{"formula": "Bi adatom on Al(111)", "xc": "transition-state theory on PBEsol with r²SCAN+rVV10's prefactor", "remark": "the same calculation in r2SCAN+rVV10 missed its lab check on barriers; only a scale, as the barrier is under 3 kT", "per-path rate constant for hopping in the lowest-barrier direction at 400 °C [s⁻¹]": 8.5e+10}